Computed values

formula, space group, experimental value, method, formation energy [eV/atom]
Ca2NiF6, P42/mnm, -, r2SCAN+U, -3.54
Dy2FeC4, Ibam, -, r2SCAN meta-GGA, -0.37
sodium metasilicate, Cmc21, "formation enthalpy -363 kcal/mol, or -2.62 eV/atom (298 K)", r2SCAN meta-GGA, -2.56
C-type VP3O9, Cc, -, r2SCAN+U, -2.47
Sr3Fe2SnO9, P-3m1, -, r2SCAN+U, -2.31
Ca2MgTeO6, P21/c, -, r2SCAN meta-GGA, -2.55
SmTiO3, Pnma, -, r2SCAN+U, -3.57
double perovskite Sr2TbRuO6, -, -, r2SCAN meta-GGA, -2.73
K2Na(NH2)3, P42/m, -, r2SCAN meta-GGA, -0.43
SnS2O6F2, P21/c, -, r2SCAN+rVV10, -1.61
MgBeSi2As4, I-4, -, r2SCAN meta-GGA, -0.31
TbCuB5O10, Ibam, -, r2SCAN meta-GGA, -2.60
chalcopyrite zinc tin antimonide, -, -, r2SCAN+rVV10, -0.08
HgGeSe, P21/m, -, r2SCAN+rVV10, -0.10
SrZn(OH)4·H2O, P-1, -, r2SCAN meta-GGA, -1.51
lanthanum selenite, Pnma, formation enthalpy -2852.2 kJ/mol (298 K), r2SCAN meta-GGA, -2.04
GeNb3S6, P63/mcm, -, r2SCAN meta-GGA, -1.12
Pr3WO6Cl3, P63/m, -, r2SCAN meta-GGA, -3.12
CaFe2O4-type BaHo2O4, -, -, r2SCAN meta-GGA, -3.64
Cu2MgIn2S5, Cm, -, r2SCAN meta-GGA, -0.82
Nd2Be2SiO7, P-421m, -, r2SCAN meta-GGA, -3.38
hexagonal tungsten carbide, P-6m2, "formation enthalpy -40 kJ/mol (α, single crystal)", r2SCAN meta-GGA, -0.18
HfMoP, P-62m, -, r2SCAN meta-GGA, -1.03
Ti3O3N2, Cmc21, -, r2SCAN meta-GGA, -2.56